Computed values

Compound; Symmetry; System; Functional; Surface energy σ [J/m2]
ZrTi2N2O; I4mm; (110) surface, 10.9 Å film; GGA-PBEsol; 1.20